Calculated properties

Ga-site vacancy close to the Al2O3/In0.5Ga0.5As(001) interface (As-terminated substrate), 2.4 Å into the In0.5Ga0.5As from interface 1, the upper As-terminated (001) face of In0.5Ga0.5As against Al2O3, at a site bonded to 4 As; hybrid DFT (HSE06) (remark: one site in one model; one charge is only metastable; includes a wider rearrangement of the stack; not converged with the cell's size; a lower state of another sort isn't counted; this method missed its lab check); E(0/-1) − E_V, with E_V of In0.5Ga0.5As -0.66 eV; thermodynamic transition level (0/-1), energy below the conduction band edge of In0.5Ga0.5As 1.18 eV; trap energy E_T − E_V for the 0/-1 transition, with respect to the a-Al2O3 valence band 3.41 eV; E_c − E(0/-1), amorphous Al2O3 2.03 eV